Simulation summary

transition-state theory on optB88-vdW//r2SCAN+rVV10 (no better than guessing on published processes) gives the initial uptake of tricarbonyl(trimethylenemethane)ruthenium after the inhibitor aniline (100 Pa; a full layer wherever it stays) on disordered RuO2 layer on Ru(0001), with 3.8 OH per nm² (a model of ruthenium's native oxide) versus amorphous SiO2 with 4.1 OH per nm² (precursor at 10 Pa) (remark: r2SCAN+rVV10 missed its lab check on sticking probabilities; first steps on ideal surfaces, not a film's selectivity; one patch of a glass that a learned potential made; the limits are for a further step that takes 1 s or no time; the reference surface relaxed to a lower form; the slab has a lower form; this approach missed its lab check on selectivity; uptake on oxidised Ru may be too low) a lower bound on log₁₀(r_Ru,ox/r_SiO2) for oxidized Ru at 250 °C of -28.5, a lower bound on log₁₀(r_Ru,ox/r_SiO2) for oxidized Ru at 350 °C of -23.8, an upper limit of the common logarithm of the ratio of the uptake rate on oxidized ruthenium to that on SiO2 at 250 °C of -26.2 and an upper limit of the common logarithm of the ratio of the uptake rate on oxidized ruthenium to that on SiO2 at 350 °C of -19.9.